Calculated properties

Formula; Theory; Remark; Calculated optical band gap (Tauc) [eV]
amorphous Te0.57Ge0.29Ga0.14; r2SCAN with HSE06's shift; "a learned potential made the glass; this method failed a lab check: Tauc gap, between like materials"; 0.557